Calculations on V substituting for Ta (site 3 of 3) in TaNbO5 [P1] (1 in 6) with PBE (remark: doubtful: it includes the strain energy of another functional's geometry) yield a substitution energy E_sub of 1.8 eV.
With PBEsol, we obtain for a Bi dopant on a Ge site (BiGe) (next to 3 Ge and 1 Si) in CGe₃Si₂ [P3m1, #156] (1 of 12 replaced) a substitution energy E_sub of 1.7 eV.
Calculations on a Cd dopant on a Ga site (CdGa) in BaGaLaO₄ [P2₁2₁2₁, #19] (1 of 4 replaced) with PBE yield a substitution energy E_sub of 4.0 eV.
With PBEsol, we obtain for a N dopant on an O site (NO) in NiO [R3̄m, #166] (1 of 14 replaced) a substitution energy E_sub of 2.4 eV.
With PBE, we obtain for a Pb dopant on a Sc site (PbSc) in B₃O₆Sc [C2, #5] (1 of 4 replaced) a substitution energy E_sub of 7.1 eV.
With PET-OMat-S (machine-learned potential), we obtain for a Ce dopant on a Sn site (CeSn) in GeN₄SiSn [P2₁/m, #11] (1 of 4 replaced) a substitution energy E_sub of -2.6 eV.
Calculations on Bi substituting for Ge (site 2 of 2) in HfZrGe2O8 [I-4] (1 in 4) with PET-OMat-S (machine-learned potential) yield a substitution energy E_sub of 3.5 eV.
With SCAN, we obtain for a Si dopant on a N site (SiN) in Al₆C₃N₂ [R3̄m, #166] (1 of 6 replaced) (remark: doubtful: it includes the strain energy of another functional's geometry) a substitution energy E_sub of 5.9 eV.
Calculations on a P dopant on a Ge site (PGe) in CGeSn₂ [P4̄m2, #115] (1 of 8 replaced) with PBE (remark: doubtful) yield a substitution energy E_sub of -0.5 eV.
With PBE, we obtain for a Zr dopant on a Ta site (ZrTa) (site 2 of 3) in ordered Ta₀.₇₅Nb₀.₂₅N [Pmm2, #25] (1 of 12 replaced) a substitution energy E_sub of -0.2 eV.
With PBEsol, we obtain for an Al dopant on a Pt site (AlPt) in FeNi₄Pd₂Pt [P4mm, #99] (1 of 4 replaced) a substitution energy E_sub of -1.8 eV.
With MACE-MPA-0 (machine-learned potential), we obtain for W substituting for Mo (site 1 of 2) in MoN [P63/mmc] (1 in 16) a substitution energy E_sub of 0.3 eV.
With PBEsol, we obtain for a C dopant on a N site (CN) (site 2 of 4) in ordered Ta₀.₅Nb₀.₅N [Pmm2, #25] (1 of 12 replaced) a substitution energy E_sub of 1.9 eV.
With PET-OMAD-S (machine-learned potential), we obtain for S substituting for N in Ti2AlN [P63/mmc] (1 in 8) a substitution energy E_sub of 2.6 eV.
With r2SCAN, we obtain for a Cu dopant on a Ni site (CuNi) (16-fold site) in Ni₅Zr [F4̄3m, #216] (1 of 20 replaced) (remark: doubtful: it includes the strain energy of another functional's geometry) a substitution energy E_sub of -0.3 eV.
Calculations on a Sb dopant on a Te site (SbTe) in S₂Te₂WZr [P6̄m2, #187] (1 of 8 replaced) with rev-vdW-DF2 (remark: doubtful: it includes the strain energy of another functional's geometry) yield a substitution energy E_sub of 1.2 eV.